Computed values

Ti2ZnSn (space group I4/mmm) was studied in r²SCAN, where its imaginary part of the interband dielectric function at 3 eV equals 12 and its imaginary part of the interband dielectric function at 5 eV equals 16.